First-principles data

When a surface W atom (bonded to 10 W, and to 2 C and Mo of the adsorbate; 0.1 Å above the adsorbate-free surface's top heavy atom) beside reacted Mo(CO)6 (split into C5MoO5 (on W) and CO (on W)) on bare W(110) (coverage 0.88 per nm²) is calculated with r2SCAN on r2SCAN+rVV10 geometries (remark: other products may be lower), the ground-state QTAIM charge of W is 0.42 e and the Bader charge of W with the core hole (hole charge included) is -0.16 e.